Relaxed structures from a DFT study of interstitial H at the In core of the 30° Shockley partial in InP (F-43m)

They can include metastable forms and reference structures, such as a clean host or a free molecule. Learned potentials proposed many of the starting structures, and made any amorphous part.

The defect in the dipole's cell (HIn288P288), relaxed in r2SCAN:
577
Lattice="22.3452 -20.4671 0.9988 21.172 20.4671 -0.9253 0 0 16.707" pbc="T T T"
P 13.006 9.788 -0.405
In 27.546 7.222 -0.254
P 27.514 9.776 -0.256
In 15.435 10.628 -0.275
In 29.909 10.642 -0.343
P 17.896 6.387 -0.228
P 25.143 6.373 -0.196
In 20.313 7.226 -0.192
P 20.285 9.782 -0.207
In 22.698 10.628 -0.202
P 15.468 13.191 -0.249
P 22.7 13.184 -0.162
In 17.893 14.038 -0.171
In 25.105 14.036 -0.197
In 25.214 3.819 -0.134
P 17.967 16.597 -0.076
P 25.131 16.59 -0.113
In 20.391 17.468 -0.055
In 15.858 0.441 0.035
In 22.942 0.413 0.021
P 13.522 -0.481 0.141
In 27.991 -2.987 0.242
In 13.549 -3.034 0.295
P 30.529 -7.231 0.394
P 32.981 -3.75 0.382
In 11.177 -6.565 0.485
In 32.95 -6.335 0.489
P 11.227 -4.051 0.496
P 8.739 -7.285 0.62
In 6.348 -3.005 0.74
In 35.422 -2.931 0.851
P 6.393 -0.443 0.874
In 4.06 0.469 0.994
P 42.962 -0.441 1.1
In 40.571 0.426 1.171
P 4.407 3.003 1.246
P 35.617 -0.393 1.272
In 6.861 3.832 1.307
P 6.922 6.389 1.421
In 35.929 3.896 1.522
P 9.975 -0.638 1.638
P 35.972 6.443 1.56
In 9.361 7.204 1.618
P 11.892 2.921 1.719
P 33.525 3.13 1.693
In 31.14 7.3 1.711
P 31.13 9.841 1.733
In 11.796 10.667 1.666
In 14.302 3.824 1.845
P 14.245 6.381 1.764
P 28.761 6.389 1.829
P 16.655 9.785 1.823
In 26.311 10.628 1.839
In 28.818 3.832 1.896
P 21.525 6.376 1.903
In 16.669 7.226 1.851
In 23.935 7.224 1.893
P 23.904 9.779 1.883
In 19.075 10.63 1.881
P 19.094 13.189 1.92
P 26.306 13.183 1.876
In 21.508 14.043 1.936
P 31.267 -0.455 1.984
P 19.185 2.975 1.954
P 26.424 2.969 1.958
In 21.595 3.821 1.968
P 21.568 16.601 2.029
In 23.979 17.468 2.002
P 24.171 -0.444 2.111
In 12.245 0.411 2.145
In 19.348 0.426 2.133
In 26.566 0.416 2.077
P 16.948 -0.427 2.185
P 19.532 -17.482 2.299
In 21.941 -16.618 2.251
P 22.007 -14.061 2.336
In 24.424 -13.211 2.342
In 21.995 -6.393 2.34
P 21.927 -3.838 2.263
In 17.103 -2.98 2.299
In 24.339 -2.995 2.271
In 33.508 0.664 2.332
In 17.205 -13.187 2.399
P 24.445 -10.652 2.372
P 17.203 -10.635 2.427
In 19.612 -9.791 2.376
In 26.867 -9.81 2.417
P 19.584 -7.237 2.358
P 26.856 -7.249 2.386
In 14.754 -6.402 2.449
P 14.71 -3.847 2.409
P 29.23 -3.842 2.36
In 31.647 -2.958 2.399
In 29.277 -6.401 2.462
In 9.963 -3.101 2.48
P 31.728 -10.686 2.562
In 12.375 -9.812 2.569
P 12.358 -7.265 2.611
P 34.165 -7.222 2.603
In 7.533 -6.435 2.717
In 36.599 -6.404 2.827
P 7.56 -3.885 2.778
In 7.824 0.429 2.806
P 36.662 -3.841 2.919
In 39.109 -3.011 3.017
P 2.975 -0.44 3.102
P 39.368 -0.46 3.237
In 0.589 0.436 3.161
In 36.981 0.377 3.345
P 8.134 2.929 3.378
P 37.1 2.96 3.569
In 10.593 3.723 3.748
P 10.585 6.308 3.728
In 34.775 7.276 3.664
In 32.377 3.992 3.807
P 32.346 6.519 3.796
In 13.001 7.21 3.834
P 13.007 9.784 3.773
In 29.922 10.665 3.833
In 27.552 7.241 3.918
P 27.524 9.795 3.919
In 15.432 10.632 3.901
P 15.459 13.197 3.926
P 15.527 2.97 3.971
P 30.037 2.969 3.965
In 17.953 3.816 4.027
In 25.213 3.825 4.038
P 17.889 6.374 3.951
P 25.15 6.38 3.979
In 20.307 7.222 3.987
P 20.287 9.78 3.97
In 22.701 10.632 3.975
P 22.716 13.192 4.014
In 17.884 14.038 4.01
In 25.125 14.051 3.98
In 30.119 0.391 4.109
P 22.814 2.97 4.064
P 17.948 16.597 4.111
P 25.191 16.613 4.063
In 20.369 17.462 4.126
P 27.733 -0.453 4.198
P 20.581 -0.438 4.209
In 15.661 0.425 4.236
In 22.972 0.419 4.19
P 23.132 -17.474 4.336
In 25.554 -16.612 4.341
In 20.719 -2.99 4.347
In 18.321 -16.624 4.395
P 25.63 -14.055 4.434
In 20.8 -13.207 4.429
P 23.208 -7.244 4.436
In 18.379 -6.393 4.45
P 18.318 -3.84 4.381
P 25.562 -3.848 4.378
In 27.978 -2.997 4.42
P 13.222 -0.435 4.369
P 18.391 -14.063 4.473
In 28.056 -13.211 4.501
P 20.814 -10.648 4.462
P 28.091 -10.647 4.517
In 16.004 -9.795 4.526
In 23.229 -9.801 4.457
P 15.977 -7.246 4.519
In 25.627 -6.405 4.463
P 32.99 -3.731 4.543
In 13.477 -2.984 4.476
P 13.603 -10.651 4.622
In 30.52 -9.8 4.63
P 30.533 -7.225 4.568
In 11.114 -6.355 4.672
In 32.952 -6.319 4.66
P 11.059 -3.765 4.69
P 8.732 -7.252 4.798
In 6.435 -2.999 4.909
In 35.456 -2.975 5.016
P 6.736 -0.44 5
In 4.292 0.428 5.139
In 33.591 0.658 5.132
P 42.885 -0.445 5.291
In 40.5 0.429 5.366
P 4.444 2.982 5.413
P 35.834 -0.471 5.476
In 6.884 3.816 5.463
P 6.933 6.379 5.584
In 35.955 3.905 5.669
P 35.981 6.45 5.738
In 9.366 7.203 5.786
In 11.795 10.668 5.839
P 11.842 2.885 5.926
P 33.569 3.108 5.862
P 14.231 6.359 5.945
In 31.134 7.308 5.896
P 31.128 9.847 5.912
In 14.273 3.793 6.034
In 28.808 3.837 6.026
P 28.756 6.394 6
In 16.657 7.215 6.026
P 16.65 9.777 5.997
In 26.309 10.623 6.017
P 19.191 2.975 6.128
P 26.417 2.971 6.131
In 21.6 3.821 6.144
P 21.527 6.375 6.079
In 23.936 7.222 6.067
P 23.903 9.776 6.06
In 19.072 10.625 6.056
P 19.096 13.185 6.092
P 26.299 13.175 6.06
In 21.51 14.043 6.107
P 31.47 -0.381 6.186
P 21.574 16.602 6.195
In 23.985 17.478 6.16
P 16.968 -0.437 6.282
P 24.148 -0.447 6.303
In 19.362 0.425 6.27
In 26.533 0.418 6.267
In 21.927 -16.614 6.428
P 21.925 -3.84 6.45
P 19.516 -17.48 6.472
P 22.002 -14.057 6.512
In 24.417 -13.199 6.519
P 24.446 -10.642 6.548
P 19.583 -7.236 6.543
In 21.994 -6.394 6.521
P 14.71 -3.856 6.535
P 29.257 -3.818 6.529
In 17.102 -2.987 6.456
In 24.336 -2.997 6.452
In 17.213 -13.184 6.573
P 17.205 -10.632 6.611
In 19.614 -9.79 6.557
In 26.87 -9.8 6.596
P 26.866 -7.238 6.562
In 14.759 -6.409 6.605
In 29.289 -6.384 6.635
In 31.675 -2.912 6.563
In 12.101 0.401 6.565
P 31.729 -10.687 6.735
In 12.375 -9.818 6.701
P 12.36 -7.272 6.699
P 34.162 -7.222 6.775
In 7.527 -6.45 6.909
In 9.927 -3.099 6.919
In 36.598 -6.413 7.013
P 7.529 -3.904 7.001
P 36.654 -3.852 7.116
In 39.094 -3.001 7.206
P 3.001 -0.427 7.193
In 7.682 0.447 7.232
In 0.605 0.436 7.282
P 39.324 -0.447 7.46
In 36.948 0.458 7.57
P 8.09 2.966 7.58
P 9.931 -0.629 7.746
P 37.109 3.009 7.748
In 34.765 7.294 7.833
In 10.562 3.743 7.942
In 32.348 3.936 7.926
P 10.575 6.323 7.907
P 13.007 9.789 7.948
P 32.353 6.477 7.96
In 12.997 7.214 8.011
In 29.908 10.643 8.016
P 15.556 2.974 8.144
P 29.998 3.006 8.128
P 17.895 6.387 8.126
In 27.546 7.224 8.097
P 20.285 9.782 8.147
P 27.514 9.777 8.098
In 15.435 10.628 8.079
P 15.468 13.192 8.104
In 30.145 0.458 8.191
P 22.811 2.967 8.245
In 17.968 3.835 8.198
In 25.213 3.82 8.217
P 25.143 6.374 8.158
In 20.313 7.226 8.162
In 22.698 10.628 8.151
P 22.7 13.184 8.192
In 17.892 14.04 8.183
In 25.105 14.036 8.157
P 25.131 16.59 8.241
P 27.773 -0.441 8.345
P 17.965 16.6 8.28
In 20.39 17.468 8.3
P 20.537 -0.433 8.395
In 15.858 0.441 8.389
In 22.94 0.414 8.379
P 23.136 -17.475 8.502
In 25.561 -16.615 8.5
In 20.702 -2.984 8.525
P 13.521 -0.481 8.495
In 18.343 -16.613 8.578
P 25.632 -14.058 8.6
In 20.806 -13.202 8.609
P 20.82 -10.645 8.64
In 23.234 -9.798 8.636
P 23.216 -7.241 8.613
In 18.365 -6.387 8.628
In 25.634 -6.398 8.638
P 18.296 -3.832 8.56
P 25.575 -3.84 8.553
In 13.549 -3.034 8.648
In 27.993 -2.988 8.586
P 18.397 -14.055 8.651
In 28.062 -13.224 8.668
P 28.091 -10.657 8.691
In 15.988 -9.789 8.703
P 15.957 -7.235 8.7
P 30.528 -7.231 8.744
P 32.972 -3.751 8.716
P 13.576 -10.621 8.799
In 30.518 -9.807 8.805
In 11.177 -6.565 8.84
In 32.948 -6.338 8.836
P 11.226 -4.051 8.85
P 8.739 -7.284 8.977
In 6.348 -3.005 9.095
In 35.413 -2.976 9.19
P 6.393 -0.443 9.228
In 4.061 0.469 9.349
P 42.953 -0.439 9.46
In 40.561 0.427 9.531
P 35.67 -0.428 9.615
P 4.407 3.003 9.6
In 6.861 3.832 9.66
P 6.922 6.389 9.774
In 35.96 3.912 9.851
P 35.974 6.453 9.906
P 9.975 -0.638 9.991
P 33.536 3.174 10.021
In 9.361 7.204 9.971
In 11.796 10.666 10.018
P 11.892 2.921 10.072
P 14.245 6.382 10.117
In 31.146 7.288 10.063
P 31.133 9.831 10.089
In 33.487 0.674 10.215
In 14.302 3.824 10.198
In 28.812 3.838 10.231
P 28.762 6.393 10.182
In 16.669 7.226 10.205
In 23.934 7.224 10.246
P 16.655 9.785 10.177
P 23.904 9.78 10.237
In 19.075 10.63 10.234
In 26.31 10.628 10.193
P 26.306 13.183 10.23
P 31.262 -0.468 10.318
P 19.184 2.975 10.308
P 26.424 2.969 10.311
In 21.594 3.822 10.322
P 21.524 6.376 10.257
P 19.094 13.189 10.273
In 21.508 14.043 10.29
In 26.574 0.417 10.431
P 21.568 16.601 10.383
In 23.98 17.468 10.356
P 16.947 -0.428 10.539
P 24.178 -0.442 10.466
In 12.245 0.411 10.498
In 19.346 0.426 10.488
In 21.941 -16.617 10.605
P 21.93 -3.837 10.617
In 24.342 -2.994 10.625
P 19.53 -17.481 10.652
P 22.007 -14.06 10.689
In 17.21 -13.183 10.748
In 24.424 -13.21 10.695
P 24.446 -10.65 10.726
In 19.614 -9.79 10.729
P 19.585 -7.235 10.712
P 26.858 -7.247 10.739
In 21.997 -6.392 10.693
P 29.233 -3.838 10.71
In 17.102 -2.98 10.653
In 31.658 -2.982 10.749
P 17.204 -10.633 10.779
In 26.868 -9.808 10.771
In 14.754 -6.403 10.802
In 29.28 -6.401 10.814
P 14.709 -3.848 10.762
In 9.963 -3.101 10.834
P 31.727 -10.686 10.915
In 12.376 -9.815 10.921
P 12.358 -7.268 10.964
P 34.164 -7.222 10.954
In 7.533 -6.435 11.072
P 7.56 -3.885 11.132
In 36.599 -6.408 11.182
In 7.825 0.429 11.16
P 36.656 -3.841 11.274
In 39.104 -3.007 11.371
P 2.974 -0.439 11.457
In 0.588 0.436 11.516
P 39.332 -0.45 11.595
In 36.954 0.42 11.717
P 8.135 2.929 11.732
P 37.095 2.987 11.923
In 34.777 7.272 12.017
H 33.544 0.673 12.084
In 10.593 3.723 12.101
P 10.585 6.309 12.082
P 32.354 6.491 12.148
P 13.007 9.786 12.126
In 32.362 3.961 12.155
In 13.001 7.21 12.188
In 29.924 10.661 12.186
P 15.527 2.97 12.324
P 30.022 2.979 12.316
P 17.888 6.374 12.305
P 25.15 6.38 12.332
In 20.306 7.222 12.34
In 27.55 7.241 12.271
P 20.287 9.78 12.323
P 27.524 9.794 12.273
In 15.432 10.633 12.256
In 22.7 10.632 12.329
P 15.457 13.199 12.282
In 25.125 14.051 12.333
In 30.136 0.419 12.443
P 22.815 2.97 12.417
In 17.952 3.817 12.381
In 25.212 3.826 12.39
P 22.716 13.192 12.367
In 17.883 14.039 12.362
P 25.191 16.612 12.416
P 27.758 -0.45 12.548
In 22.973 0.419 12.543
P 17.945 16.6 12.462
In 20.368 17.463 12.479
P 20.582 -0.438 12.562
In 15.659 0.425 12.59
P 23.131 -17.474 12.691
In 18.331 -16.618 12.749
In 25.553 -16.612 12.695
P 18.319 -3.841 12.734
P 25.567 -3.844 12.732
In 20.72 -2.99 12.7
P 13.221 -0.436 12.723
P 18.391 -14.058 12.827
P 25.629 -14.055 12.788
In 20.802 -13.204 12.783
P 20.815 -10.646 12.816
In 23.23 -9.799 12.81
P 23.21 -7.241 12.789
In 18.379 -6.394 12.803
In 25.629 -6.402 12.816
In 13.477 -2.985 12.829
In 27.985 -2.997 12.775
In 28.055 -13.211 12.854
P 28.091 -10.647 12.871
In 16.003 -9.797 12.88
P 15.976 -7.247 12.873
P 30.531 -7.225 12.923
P 32.985 -3.74 12.903
P 13.602 -10.655 12.976
In 30.519 -9.802 12.984
In 11.114 -6.357 13.025
In 32.953 -6.332 13.015
P 11.059 -3.767 13.044
P 8.733 -7.255 13.151
In 6.435 -2.999 13.263
In 35.447 -2.997 13.376
P 6.737 -0.44 13.353
In 4.294 0.428 13.491
P 42.877 -0.443 13.642
In 40.491 0.432 13.718
P 35.827 -0.476 13.845
P 4.445 2.983 13.766
In 6.885 3.816 13.817
In 33.598 0.668 13.946
P 6.934 6.379 13.938
In 35.98 3.92 14.042
P 35.981 6.46 14.098
In 9.366 7.204 14.14
P 33.57 3.161 14.241
In 31.139 7.297 14.248
In 11.796 10.667 14.194
P 11.842 2.885 14.279
P 14.231 6.359 14.299
P 31.13 9.837 14.263
In 14.273 3.793 14.388
In 28.801 3.841 14.394
P 21.527 6.375 14.432
P 28.757 6.395 14.353
In 16.657 7.215 14.38
In 23.936 7.222 14.421
P 16.65 9.777 14.35
P 23.903 9.776 14.413
In 19.071 10.625 14.409
In 26.309 10.622 14.37
P 19.096 13.185 14.444
P 26.299 13.175 14.413
P 19.191 2.974 14.481
P 26.415 2.969 14.483
In 21.6 3.821 14.497
In 21.51 14.043 14.46
P 21.575 16.602 14.547
In 23.985 17.478 14.512
P 16.968 -0.437 14.635
P 31.409 -0.419 14.553
In 19.362 0.425 14.623
In 26.542 0.417 14.619
P 24.155 -0.446 14.652
P 19.513 -17.479 14.829
In 21.926 -16.613 14.783
P 21.926 -3.839 14.803
In 17.101 -2.988 14.809
In 24.337 -2.996 14.806
P 22.001 -14.056 14.866
In 17.216 -13.179 14.93
In 24.417 -13.199 14.873
P 24.446 -10.642 14.902
In 19.615 -9.789 14.911
P 19.583 -7.235 14.897
P 26.864 -7.238 14.916
In 21.995 -6.393 14.875
P 14.71 -3.857 14.889
P 29.253 -3.822 14.889
In 31.682 -2.957 14.945
In 12.101 0.401 14.918
P 17.206 -10.629 14.966
In 26.869 -9.8 14.951
In 14.759 -6.41 14.959
In 29.288 -6.389 14.993
P 31.729 -10.687 15.089
In 12.375 -9.821 15.056
P 12.36 -7.275 15.052
P 34.162 -7.222 15.133
In 7.527 -6.45 15.261
In 9.927 -3.099 15.272
In 36.597 -6.409 15.371
P 7.529 -3.904 15.353
P 36.648 -3.846 15.481
P 3.002 -0.427 15.543
In 39.092 -3.003 15.56
In 0.607 0.437 15.63
In 7.682 0.448 15.585
P 39.319 -0.448 15.811
P 8.09 2.966 15.934
In 36.947 0.456 15.971
P 9.931 -0.629 16.099
P 37.107 3.011 16.12
In 34.765 7.294 16.201
In 10.562 3.743 16.296
In 32.343 3.939 16.342
P 10.575 6.323 16.261
P 32.351 6.48 16.32
In 12.997 7.214 16.364
P 15.557 2.974 16.497
P 29.993 3.004 16.486
In 30.145 0.46 16.6
P 22.811 2.966 16.597
In 17.968 3.835 16.552
P 20.538 -0.433 16.746
P 27.769 -0.441 16.7
P 23.137 -17.475 16.855
In 18.341 -16.611 16.938
In 25.561 -16.615 16.853
P 18.296 -3.832 16.913
P 25.574 -3.841 16.907
In 20.702 -2.984 16.877
P 18.396 -14.054 17.008
P 25.632 -14.058 16.953
In 20.805 -13.202 16.964
In 28.062 -13.224 17.021
P 28.091 -10.658 17.045
P 20.82 -10.645 16.994
In 23.234 -9.798 16.99
P 23.215 -7.241 16.966
In 18.365 -6.387 16.982
In 25.633 -6.398 16.993
In 15.988 -9.789 17.059
P 15.957 -7.235 17.054
P 13.576 -10.621 17.155
In 30.518 -9.807 17.159
